First-principles data

Q: What does mBEEF give for AuPdPtTi [No. 119] (remark: doubtful: it includes the strain energy of another functional's geometry)?
A: The ΔEf is -0.75 eV/atom.